Calculated properties

Compound	Space group	System	Theory	Remark	Surface energy [J/m²]
ordered Zr₀.₅Ti₀.₅Zn₂(110) slab	F4̄3m	-	r2SCAN meta-GGA	-	1.78
In₃Ni₂(022̄1) slab	P3̄m1	ISPIN = 1	r2SCAN meta-GGA	-	1.21
GaNiGe(331) slab	F4̄3m	ISPIN = 1	r2SCAN meta-GGA	-	1.22
InAu₂Te₆(0001) slab	P3̄1m	-	r2SCAN meta-GGA	-	0.11
Mo₃Ge₂Si₄(010) slab	Immm	-	r2SCAN meta-GGA	-	2.18
In₃₁Rb(110) slab	I4/mmm	-	r2SCAN meta-GGA	perhaps lowered by a distortion	0.30
Ga₉Pt₂Tm₃(031) slab	Immm	-	r2SCAN meta-GGA	-	1.22
Ta4V3WSi16	P222	(101) surface	r2SCAN meta-GGA	-	1.80